Calculated properties

Ru(0001), with a quarter layer of O in hcp hollows (2×2), surface Ru atom (bonded to 9 Ru, and to I and Ti of the adsorbate; 1.2 Å below the adsorbate-free surface's top heavy atom) beside reacted TiI4 (split into ITi (on O and Ru) and 3 × I (on Ru)), coverage 0.99 per nm²
functional: RPBE ΔSCF on r2SCAN+rVV10 geometries
remark: its lab check passed, but had no case like this; other products may be lower
Ru 3d5/2 BE (vs. EF, one-point calibration to experiment): 279.79 eV
ΔEB(Ru 3d5/2) relative to the substrate line: -0.21 eV